Relaxed structures from a DFT study of interstitial Li at the In core of the perfect 60° dislocation in InP (F-43m)

They can include metastable forms and reference structures, such as a clean host or a free molecule. Learned potentials proposed many of the starting structures, and made any amorphous part.

The defect in the dipole's cell (In288LiP288, charge -2, net moment 1 μB), relaxed in r2SCAN:
577
Lattice="19.6787 -20.5315 -0.9592 23.5939 20.5315 0.4259 0 0 16.707" pbc="T T T"
P 25.738 -0.456 -0.304
In 28.085 0.48 -0.316
P 23.928 -3.839 -0.056
In 19.047 -2.97 -0.063
P 16.706 -3.879 0.041
In 26.342 -2.969 -0.047
P 21.706 -7.251 0.126
P 29.089 -7.167 0.14
In 24.112 -6.397 0.094
P 31.573 -3.521 0.093
P 21.515 -17.522 0.202
In 23.97 -16.648 0.199
P 24.135 -14.08 0.222
In 26.58 -13.243 0.229
P 26.64 -10.657 0.193
In 21.769 -9.811 0.2
In 29.075 -9.776 0.219
In 16.901 -6.418 0.208
In 31.512 -6.168 0.194
P 11.42 -0.631 0.238
In 16.785 -16.686 0.258
P 16.94 -14.129 0.333
In 19.331 -13.24 0.259
P 19.371 -10.683 0.26
In 14.614 -9.854 0.396
P 14.547 -7.321 0.408
In 34.22 -2.823 0.363
P 12.238 -10.717 0.535
In 12.06 -3.085 0.451
In 9.821 -6.618 0.642
P 42.163 -0.461 0.554
P 35.012 -0.368 0.57
In 37.464 0.421 0.559
P 7.406 -7.33 0.77
P 9.8 -4.127 0.799
P 37.993 2.947 0.757
In 5.355 -2.925 0.928
In 31.509 0.758 0.853
In 35.844 7.293 0.887
In 33.428 4.046 0.963
P 33.432 6.565 1.009
P 6.048 -0.44 1.137
In 1.331 0.474 1.091
In 31.01 10.681 1.117
In 8.576 0.393 1.162
P 9.213 2.909 1.194
In 28.65 7.366 1.247
P 28.606 9.894 1.245
P 31.052 3.275 1.251
In 11.793 3.62 1.282
P 11.769 6.268 1.259
P 26.298 6.433 1.343
In 14.184 7.227 1.326
P 14.202 9.841 1.258
P 21.478 9.819 1.35
In 16.641 10.686 1.323
In 23.877 10.699 1.322
P 16.722 13.265 1.309
P 23.945 13.258 1.345
In 26.336 14.167 1.302
In 26.453 3.884 1.407
P 19.107 6.395 1.395
In 21.513 7.257 1.39
In 19.167 14.105 1.355
P 19.4 16.665 1.405
P 26.541 16.715 1.389
In 21.856 17.555 1.422
P 14.915 -0.553 1.471
P 16.848 2.962 1.455
P 24.101 2.973 1.512
In 19.257 3.829 1.492
In 17.255 0.409 1.64
P 22.139 -0.459 1.742
In 24.502 0.436 1.736
P 29.365 -0.303 1.853
P 20.274 -3.847 2.046
In 22.659 -2.984 2.007
P 27.686 -3.77 2.074
In 15.496 -3.004 2.111
In 30.118 -2.785 2.114
P 25.374 -7.228 2.194
In 20.479 -6.398 2.208
In 27.798 -6.344 2.209
P 17.932 -17.563 2.336
In 20.346 -16.654 2.296
P 20.518 -14.094 2.341
In 22.934 -13.223 2.31
P 22.988 -10.657 2.289
P 30.273 -10.707 2.319
In 25.41 -9.801 2.273
P 18.101 -7.278 2.296
P 32.724 -7.141 2.298
In 15.78 -13.251 2.432
In 18.175 -9.827 2.353
In 35.199 -6.366 2.431
P 15.796 -10.707 2.473
In 13.354 -6.486 2.51
P 13.218 -3.963 2.518
P 35.391 -3.798 2.458
In 37.904 -2.982 2.538
In 11.039 -9.92 2.641
P 38.604 -0.487 2.629
In 41.037 0.434 2.645
P 11.009 -7.408 2.712
In 33.739 0.627 2.654
In 6.281 -6.437 2.875
In 8.773 -3.17 2.915
In 36.892 3.885 2.853
P 6.372 -3.9 2.998
P 34.523 3.078 3.003
P 36.992 6.423 2.959
In 32.247 7.355 3.121
P 2.461 -0.418 3.176
In 4.925 0.472 3.219
P 5.479 3.004 3.246
P 32.21 9.876 3.188
P 9.527 -0.728 3.281
In 7.988 3.808 3.277
P 8.102 6.394 3.282
P 29.847 6.573 3.333
In 10.566 7.205 3.334
In 27.431 10.748 3.335
In 13 10.771 3.33
In 13.555 0.264 3.435
P 13.133 2.848 3.394
In 29.919 4.056 3.358
P 15.445 6.38 3.432
In 25.104 7.285 3.431
P 17.856 9.817 3.419
P 25.057 9.839 3.407
In 20.277 10.675 3.437
P 20.359 13.239 3.442
P 27.472 13.285 3.381
In 22.774 14.121 3.44
P 27.616 3.048 3.532
In 15.549 3.792 3.511
P 22.722 6.403 3.485
In 17.869 7.242 3.472
P 23.009 16.678 3.503
In 25.428 17.602 3.488
P 20.505 2.973 3.601
In 22.888 3.847 3.583
P 18.525 -0.456 3.772
In 20.897 0.429 3.793
In 27.983 0.525 3.823
Li 30.951 0.891 3.792
P 25.697 -0.475 3.878
P 23.926 -3.841 4.122
In 19.044 -2.973 4.114
In 26.344 -2.984 4.129
P 16.703 -3.883 4.218
P 21.705 -7.252 4.302
P 29.088 -7.168 4.314
In 24.112 -6.399 4.27
P 31.58 -3.541 4.254
P 21.516 -17.521 4.379
In 16.785 -16.685 4.433
In 23.971 -16.647 4.376
P 24.135 -14.079 4.398
In 19.331 -13.241 4.435
In 26.58 -13.243 4.405
P 19.371 -10.683 4.437
P 26.64 -10.656 4.369
In 21.77 -9.812 4.376
In 29.075 -9.778 4.394
In 16.896 -6.423 4.384
In 31.517 -6.186 4.361
P 11.421 -0.631 4.415
P 16.94 -14.128 4.508
In 34.217 -2.861 4.542
In 14.605 -9.863 4.572
P 14.542 -7.329 4.584
In 12.06 -3.086 4.628
P 35.009 -0.389 4.65
P 12.229 -10.735 4.712
P 42.167 -0.461 4.726
In 37.476 0.431 4.702
In 9.821 -6.617 4.818
P 7.406 -7.329 4.946
P 37.986 2.957 4.93
P 9.8 -4.127 4.975
In 5.356 -2.926 5.105
In 33.417 3.999 5.102
In 35.828 7.272 5.063
P 33.416 6.523 5.189
P 6.05 -0.441 5.31
In 8.577 0.392 5.338
In 1.334 0.476 5.266
In 31.011 10.682 5.291
P 9.213 2.908 5.37
P 31.096 3.042 5.395
P 11.769 6.268 5.436
In 28.637 7.389 5.41
P 14.201 9.841 5.435
P 28.602 9.911 5.414
In 11.793 3.62 5.459
P 26.293 6.439 5.523
In 14.184 7.226 5.503
P 21.479 9.819 5.527
In 16.64 10.685 5.499
In 23.877 10.699 5.5
P 16.722 13.264 5.483
P 23.945 13.257 5.522
In 19.168 14.103 5.532
In 26.338 14.164 5.483
P 14.915 -0.553 5.65
P 16.849 2.961 5.633
In 26.431 3.891 5.616
P 19.107 6.394 5.572
In 21.513 7.256 5.571
P 19.405 16.662 5.581
P 26.542 16.713 5.566
In 21.859 17.555 5.597
P 24.085 2.972 5.691
In 19.258 3.829 5.672
In 17.255 0.409 5.82
P 22.127 -0.462 5.919
P 29.379 -0.375 5.907
In 24.486 0.438 5.932
P 20.274 -3.847 6.223
In 22.658 -2.985 6.186
P 27.68 -3.784 6.254
In 15.495 -3.004 6.288
In 30.127 -2.853 6.283
P 25.371 -7.233 6.37
In 20.479 -6.398 6.384
In 27.796 -6.357 6.388
P 17.93 -17.562 6.513
In 20.345 -16.654 6.472
P 20.517 -14.094 6.518
In 22.933 -13.224 6.487
P 22.987 -10.658 6.466
P 30.274 -10.706 6.496
In 18.177 -9.824 6.529
In 25.409 -9.805 6.451
P 18.101 -7.276 6.473
P 32.725 -7.14 6.476
In 15.788 -13.243 6.608
P 15.798 -10.701 6.649
In 35.201 -6.373 6.607
P 35.404 -3.802 6.633
In 13.354 -6.487 6.686
P 13.218 -3.964 6.695
In 37.915 -2.975 6.712
In 11.038 -9.921 6.816
P 38.597 -0.476 6.791
In 41.037 0.435 6.814
In 34.217 0.631 6.844
In 31.455 0.793 6.786
P 11.008 -7.409 6.888
In 36.921 3.905 7.041
In 6.28 -6.439 7.053
In 8.772 -3.171 7.093
P 37 6.438 7.138
P 6.371 -3.902 7.175
P 34.535 3.144 7.192
P 2.469 -0.419 7.347
In 32.243 7.354 7.292
In 4.93 0.473 7.393
P 5.481 3.005 7.421
In 29.919 4.053 7.44
P 32.21 9.875 7.361
P 9.524 -0.729 7.459
In 7.989 3.809 7.453
P 8.102 6.395 7.458
P 29.844 6.569 7.464
In 10.566 7.205 7.51
In 27.436 10.739 7.52
In 13 10.771 7.508
In 13.553 0.263 7.613
P 13.133 2.848 7.571
P 15.444 6.379 7.609
In 17.869 7.24 7.649
In 25.106 7.288 7.615
P 17.856 9.814 7.594
P 25.057 9.841 7.587
In 20.276 10.673 7.614
P 20.359 13.237 7.618
P 27.473 13.278 7.561
In 22.774 14.121 7.617
P 27.644 2.991 7.68
In 15.548 3.791 7.689
P 22.725 6.403 7.666
P 23.01 16.677 7.679
In 25.428 17.603 7.663
P 20.506 2.973 7.783
In 22.889 3.846 7.771
P 18.53 -0.453 7.953
P 25.722 -0.471 8.032
In 20.903 0.429 7.979
In 28.062 0.454 7.964
P 23.925 -3.843 8.299
In 19.046 -2.971 8.292
In 26.34 -2.981 8.311
In 24.111 -6.401 8.448
P 16.705 -3.879 8.395
P 31.587 -3.533 8.437
P 26.641 -10.656 8.546
P 21.704 -7.252 8.479
P 29.091 -7.168 8.493
In 31.52 -6.182 8.542
P 21.52 -17.52 8.553
In 16.79 -16.682 8.614
In 23.974 -16.647 8.551
P 24.136 -14.079 8.575
In 19.333 -13.239 8.613
In 26.582 -13.242 8.582
P 19.371 -10.682 8.613
In 21.769 -9.812 8.553
In 29.077 -9.778 8.571
In 16.9 -6.418 8.562
P 11.419 -0.633 8.593
P 16.941 -14.126 8.687
In 34.243 -2.859 8.716
In 14.613 -9.853 8.751
P 14.546 -7.321 8.762
In 12.059 -3.088 8.804
P 12.237 -10.715 8.89
P 42.183 -0.463 8.888
P 35.115 -0.421 8.945
In 37.547 0.421 8.917
In 9.82 -6.621 8.995
P 7.405 -7.335 9.121
P 37.994 2.956 9.116
P 9.799 -4.13 9.152
In 35.844 7.296 9.245
In 5.354 -2.924 9.281
In 33.427 4.056 9.323
In 1.345 0.476 9.436
P 33.432 6.571 9.368
P 6.046 -0.439 9.489
In 8.575 0.392 9.515
P 9.212 2.908 9.547
In 31.009 10.675 9.468
P 31.037 3.314 9.576
In 11.792 3.62 9.636
P 11.768 6.267 9.612
In 28.661 7.338 9.586
P 14.201 9.839 9.612
P 28.61 9.872 9.588
P 26.306 6.416 9.692
In 14.183 7.225 9.68
In 21.513 7.257 9.748
P 21.477 9.82 9.705
In 16.641 10.68 9.675
In 23.876 10.7 9.679
P 16.724 13.258 9.658
P 23.944 13.259 9.701
In 19.168 14.103 9.707
In 26.335 14.168 9.657
P 26.54 16.717 9.743
P 14.915 -0.552 9.826
In 31.464 0.816 9.797
P 16.849 2.962 9.811
In 26.472 3.865 9.768
P 19.107 6.395 9.75
P 19.406 16.662 9.756
In 21.861 17.556 9.774
P 24.113 2.967 9.863
In 19.259 3.83 9.851
In 17.255 0.41 9.998
P 22.157 -0.454 10.096
P 29.288 -0.392 10.112
In 24.53 0.431 10.107
P 20.276 -3.845 10.399
P 27.681 -3.786 10.431
In 22.66 -2.981 10.363
P 25.371 -7.233 10.547
In 15.496 -3.003 10.465
In 30.125 -2.833 10.462
In 20.355 -16.65 10.649
P 22.987 -10.657 10.643
In 25.409 -9.804 10.628
P 18.102 -7.276 10.65
In 20.48 -6.396 10.562
In 27.794 -6.356 10.566
P 17.944 -17.558 10.689
P 20.521 -14.092 10.695
In 22.936 -13.223 10.664
P 30.272 -10.709 10.673
In 18.177 -9.825 10.707
P 32.723 -7.145 10.654
In 15.783 -13.248 10.787
P 15.797 -10.705 10.826
In 35.201 -6.386 10.782
P 35.405 -3.823 10.81
In 13.355 -6.484 10.864
P 13.218 -3.962 10.872
In 37.914 -2.987 10.891
In 11.039 -9.917 10.997
P 38.68 -0.505 10.972
In 41.092 0.436 10.991
In 33.941 0.628 11.013
P 11.009 -7.406 11.066
In 6.281 -6.439 11.227
In 36.895 3.89 11.219
In 8.773 -3.171 11.268
P 36.994 6.428 11.316
P 6.371 -3.901 11.35
P 34.513 3.112 11.379
P 2.459 -0.416 11.531
In 32.24 7.359 11.481
P 32.21 9.88 11.541
P 9.525 -0.728 11.635
In 4.924 0.472 11.573
P 5.479 3.004 11.599
In 7.987 3.808 11.63
P 8.101 6.393 11.636
P 13.133 2.849 11.748
In 29.93 4.038 11.734
P 29.847 6.563 11.679
In 10.565 7.204 11.688
In 27.436 10.738 11.679
In 12.998 10.767 11.685
P 27.473 13.277 11.73
In 13.554 0.265 11.789
P 15.444 6.381 11.787
P 22.729 6.4 11.838
In 17.869 7.243 11.827
In 25.115 7.275 11.783
P 17.855 9.818 11.774
P 25.062 9.831 11.757
In 20.276 10.676 11.792
P 20.357 13.24 11.797
In 22.773 14.124 11.795
In 25.427 17.604 11.843
P 27.639 3.011 11.878
In 15.548 3.793 11.865
In 22.904 3.843 11.938
P 23.008 16.681 11.859
P 20.516 2.974 11.955
P 18.536 -0.451 12.126
In 20.911 0.429 12.148
P 25.767 -0.448 12.224
In 28.116 0.501 12.185
P 23.932 -3.835 12.475
In 19.047 -2.97 12.468
In 26.348 -2.965 12.485
In 24.114 -6.394 12.624
P 16.706 -3.879 12.571
P 31.58 -3.541 12.612
P 21.519 -17.52 12.734
In 23.973 -16.647 12.73
P 26.64 -10.658 12.723
In 21.771 -9.809 12.73
In 29.075 -9.78 12.749
P 21.707 -7.249 12.656
P 29.088 -7.171 12.67
In 16.899 -6.419 12.738
In 31.515 -6.184 12.719
In 16.792 -16.682 12.786
P 24.135 -14.08 12.753
In 19.335 -13.238 12.789
In 26.581 -13.243 12.76
P 19.373 -10.681 12.79
P 11.419 -0.63 12.769
P 16.944 -14.126 12.862
In 14.61 -9.857 12.927
P 14.545 -7.324 12.938
In 34.227 -2.88 12.886
In 12.06 -3.084 12.982
P 35.14 -0.45 12.971
In 37.564 0.422 13.038
P 12.235 -10.725 13.066
P 42.175 -0.46 13.094
In 9.821 -6.615 13.172
P 7.406 -7.326 13.299
P 9.8 -4.125 13.329
P 37.998 2.956 13.284
In 35.834 7.283 13.421
In 5.355 -2.926 13.458
In 33.401 4.026 13.498
P 33.422 6.548 13.549
In 1.339 0.476 13.627
In 31.01 10.685 13.645
P 6.046 -0.44 13.666
In 8.574 0.392 13.692
P 9.211 2.908 13.724
P 31.058 3.17 13.811
In 11.791 3.62 13.812
P 11.768 6.268 13.79
In 28.641 7.387 13.757
P 14.2 9.842 13.791
P 28.603 9.91 13.763
In 23.881 10.698 13.85
P 16.72 13.263 13.843
In 26.339 14.16 13.832
P 19.11 6.395 13.925
P 26.302 6.423 13.873
In 14.182 7.227 13.858
In 21.517 7.256 13.921
P 21.481 9.819 13.879
In 16.639 10.684 13.856
P 23.946 13.256 13.874
In 19.165 14.103 13.888
P 19.403 16.662 13.941
P 26.542 16.711 13.919
P 14.918 -0.55 14.002
P 16.852 2.963 13.985
P 24.107 2.97 14.044
In 19.263 3.83 14.022
In 26.465 3.869 13.967
In 21.857 17.558 13.953
In 17.258 0.411 14.171
P 22.155 -0.454 14.27
P 29.304 -0.404 14.319
In 24.526 0.433 14.272
In 22.662 -2.98 14.538
P 20.277 -3.844 14.576
P 27.676 -3.791 14.607
In 15.497 -3.002 14.641
In 30.123 -2.848 14.644
In 31.506 0.746 14.582
P 25.368 -7.236 14.724
In 20.481 -6.395 14.738
In 27.79 -6.359 14.742
In 20.346 -16.654 14.826
In 22.932 -13.225 14.841
P 22.985 -10.659 14.82
In 25.407 -9.806 14.804
P 18.103 -7.274 14.826
P 32.72 -7.135 14.836
P 17.932 -17.563 14.867
P 20.517 -14.095 14.872
P 30.273 -10.706 14.851
In 18.178 -9.823 14.883
In 15.788 -13.245 14.962
P 15.799 -10.702 15.003
In 13.357 -6.482 15.04
In 35.196 -6.368 14.966
P 13.219 -3.96 15.048
P 35.392 -3.799 14.999
In 37.905 -2.973 15.067
In 34.173 0.598 15.08
In 11.043 -9.913 15.171
P 11.011 -7.402 15.242
P 38.593 -0.476 15.17
In 41.031 0.435 15.18
In 6.281 -6.438 15.407
In 8.772 -3.171 15.446
In 36.909 3.894 15.393
P 6.371 -3.901 15.528
P 34.535 3.111 15.545
P 37.002 6.431 15.49
P 2.465 -0.42 15.711
In 32.24 7.37 15.651
P 32.213 9.89 15.717
P 9.524 -0.728 15.812
In 4.927 0.472 15.75
P 5.48 3.005 15.777
In 7.988 3.808 15.807
P 8.102 6.394 15.813
P 29.834 6.62 15.839
P 13.133 2.849 15.923
In 29.933 4.111 15.873
In 10.566 7.206 15.865
P 17.856 9.816 15.95
P 25.06 9.839 15.936
In 27.437 10.738 15.87
In 12.998 10.775 15.864
P 27.474 13.278 15.913
In 13.554 0.264 15.965
In 15.549 3.792 16.04
P 15.445 6.38 15.962
P 22.728 6.402 16.016
In 17.87 7.242 16.002
In 25.112 7.286 15.958
In 20.277 10.674 15.966
P 20.359 13.238 15.973
In 22.775 14.121 15.969
P 23.009 16.678 16.035
In 25.427 17.601 16.017
P 20.51 2.974 16.132
P 27.662 3.011 16.058
In 22.894 3.845 16.113
P 18.533 -0.452 16.302
In 20.908 0.43 16.321
